Simulation summary

Substitutional cerium on the tantalum site in B-tantala (growth conditions giving the lowest defect formation energy) was studied in r²SCAN with HSE06 band edges, where its formation energy E$_{f}$ of the defect with charge +1 for a Fermi level at the top of the valence band equals 2.08 eV, its formation energy E$_{f}$ of the defect with charge -1 for a Fermi level at the top of the valence band equals 3.88 eV and its formation energy E$_{f}$ of the defect with charge -2 for a Fermi level at the top of the valence band equals 7.74 eV.

Within r²SCAN with HSE06 band edges, hydrogen at an interstitial site in Na$_{2}$MgSi$_{5}$O$_{12}$ pyroxene (growth conditions giving the lowest defect formation energy) is found to have a formation energy E$_{f}$ of the defect with charge +1 for a Fermi level at the top of the valence band of -2.20 eV and a formation energy E$_{f}$ of the defect with charge -1 for a Fermi level at the top of the valence band of 7.27 eV.

Substitutional nitrogen on the oxygen site in bismuth(III) arsenate (space group P2$_{1}$/c) (4e site, x = 0.36, y = 0.6, z = 0.03, in the growth limit that most favours the defect) was studied in r²SCAN with HSE06 band edges, where its formation energy E$_{f}$ of the defect with charge +1 for a Fermi level at the top of the valence band equals 2.70 eV, its formation energy E$_{f}$ of the defect with charge 0 for a Fermi level at the top of the valence band equals 3.71 eV and its formation energy E$_{f}$ of the defect with charge -1 for a Fermi level at the top of the valence band equals 5.28 eV.

Substitutional fluorine on the oxygen site in Ge(SO$_{3}$)$_{2}$ (space group P2$_{1}$/c) (4e site, x = 0.3, y = 0.72, z = 0.59, in the growth limit that most favours the defect) was studied in r²SCAN with HSE06 band edges, where its formation energy E$_{f}$ of the defect with charge +1 for a Fermi level at the top of the valence band equals -1.28 eV, its formation energy E$_{f}$ of the defect with charge 0 for a Fermi level at the top of the valence band equals 1.11 eV and its formation energy E$_{f}$ of the defect with charge -1 for a Fermi level at the top of the valence band equals 5.34 eV.